Simulation summary

When a Zn atom (neighbours O at 1.93, 2.03 and 2.05 Å; H at 1.69 Å; nearest metal Zn at 3.06 Å; 1.69 Å from the defect) at interstitial H (charge -1; as H on metal; nearest metals Zn at 1.7 Å, Zn at 1.8 Å, In at 3.1 Å, In at 3.4 Å and Zn at 3.7 Å) in low-density amorphous InGaZnO4 (5.24 g/cm³) is calculated with r2SCAN ΔSCF (remark: not checked against measurements; a learned potential made the glass; the structure isn't a minimum in HSE06; usually not the lowest form at this charge; includes a lasting rearrangement of the glass; without the cell's charged background, about 0.2 eV higher per unit of positive charge), the Zn 2p core-level shift (CLS) from the mean Zn binding energy in the pristine film is 0.39 eV.